Simulation summary

Within DFT-PBEsol, tetragonal Na2HgO2 (space group I4/mmm, tetragonal) (remark: doubtful) is found to have a shortest Hg–neighbor distance in the first coordination shell of 1.972 Å and a distance from Hg to its farthest first-shell neighbor of 1.972 Å.